Calculated properties

| formula | symmetry | theory | remark | result |
|---|---|---|---|---|
| Cu3TaTeS3 | R3m | r2SCAN with spin–orbit coupling | - | r2SCAN band gap with spin-orbit coupling 1.68 eV |
| Ag<sub>17</sub>BaCa | R3m | DFT (r2SCAN) | - | ω<sub>p</sub> 4.39 eV; RMS Fermi velocity 7.37 ×10⁵ m/s; ρ<sub>0λ</sub> product 20.2 ×10⁻¹⁶ Ω m²; minimum unscreened plasma frequency 4.18 eV; maximum plasma frequency 4.80 eV; resistivity–mean free path product along the best axis 18.2 ×10⁻¹⁶ Ω m² |
| pyrochlore erbium dititanate | - | r2SCAN shifted to the HSE06 gap | - | direct absorption onset at α = 10 μm⁻¹ 4.73 eV; optical absorption coefficient for vertical transitions at a wavelength of 589 nm 0.00 per μm; maximum theoretical PV efficiency for a 0.5-micrometer-thick absorber (direct absorption only) 0.0 % |
| AgBaMg<sub>2</sub>Pt | I4mm | DFT (r2SCAN) | - | Ba 5d contribution to N(E<sub>F</sub>) in states per eV per Ba atom 0.72; Pt 5d contribution to N(E<sub>F</sub>) in states per eV per Pt atom 0.15; Ag 4d contribution to N(E<sub>F</sub>) in states per eV per Ag atom 0.035 |
| O<sub>47</sub>W<sub>17</sub> | P2/m | r2SCAN+U | - | NN W–O separation 1.78 angstrom |
| BiGaS<sub>5</sub>Sr<sub>2</sub> | Cmc2<sub>1</sub> | r2SCAN+rVV10 | - | magnitude of the Ga quadrupole coupling constant 17.6 MHz; highest pure quadrupole resonance frequency of gallium 8.94 MHz |
| PrHo3S6 | P2_1/m, monoclinic | hybrid DFT (HSE06) | 4f levels left out | theoretical band gap 1.79 eV |
| Cl<sub>6</sub>Li<sub>2</sub>U | P-31c | r2SCAN+rVV10 | - | 6d orbital population per U atom (occupied states) 2.2; 5f orbital population per U atom (occupied states) 2.8; occupied U 5f band center relative to the valence band maximum -0.96 eV; 3p orbital population per Cl atom (occupied states) 5.4; occupied Cl 3p band center relative to the valence band maximum -3.31 eV |